Within WC, a hexagonal Al₃CoNb₂(101̄0) slab (#194) (8.9 Å film) is found to have a density of states within about 0.2 eV of the Fermi level of 0.613 states/eV per atom.
Within GGA-PBEsol, a Rh-for-In substitution (Rh(In)) in Ni3Sn-type InNi₃ (1 in 6) is found to have a lattice constant a of 5.207 Å, a lattice constant c of 4.178 Å, a mean distance from the doped site to its 12 nearest neighbours of 2.548 Å and a change in volume per atom of -1.887 %.
Within vdW-DF3-opt1, the (100) surface of Hf2NbCN2 (I4mm) (9.5 Å film) (remark: doubtful: it includes the strain energy of another functional's geometry) is found to have a surface energy of 3.18 J/m2.
Within optB88-vdW, a neutral vacant Sb site (Va(Sb)) in tetragonal SnAu₂BaSb (#119) (25-atom cell) is found to have a density of states within about 0.4 eV of the Fermi level of 0.459 states/eV per atom.
monoclinic ZrSe₂Br₂ (#12) was studied in r²SCAN+D3(BJ), where its lattice constant a equals 6.770 Å, its lattice constant b equals 12.47 Å and its lattice constant c equals 7.029 Å.
Within r²SCAN+D3(BJ)-ATM, Si substituting for Al (site 6 of 6) in GaAl6P2As5 (R3m) (1 in 18) (remark: doubtful) is found to have a net spin moment of the cell of 0.375 μB and a largest spin moment on one atom of 0.066 μB.
A Te-for-S substitution (Te(S)) (next to 1 Sn and 2 Ti) in a sheet of SnTi₂Hf₂S₁₀ (1 in 30) was studied in HSE, where its computed widest gap near the Fermi level equals 1.272 eV and its computed gap between filled and empty levels equals 1.272 eV.
monoclinic SnMg₂GeN₄ (#7) was studied in HSE, where its energy of mixing from MgGeN2 and MgSnN2 in the Pna21 structure equals 6.121 meV/atom.
Within HSE, CuGaS2 (Fdd2) is found to have a computed band gap of 2.18 eV. Measurements on CuGaS2 (phase not stated) find a band gap of 2.4 eV (direct).
A Bi-for-Sn substitution (Bi(Sn)) (site 1 of 3) in monoclinic PtSn₃S₅Te₃ (#8) (1 in 6) was studied in PET-OMAD-S (machine-learned potential) (remark: doubtful: it includes the strain energy of another functional's geometry), where its substitution energy equals 0.67 eV.
Within HSE, a neutral vacant O site (Va(O)) (site 6 of 7) in triclinic CuBaP₂O₇ (#2) (44-atom cell) is found to have a largest shift of a host atom of 0.280 Å.
Within BEEF-vdW, Si substituting for In (4-fold site) in In3O4 (I41/amd) (1 in 12) is found to have a density of states within about 0.4 eV of the Fermi level of 0.131 states/eV per atom.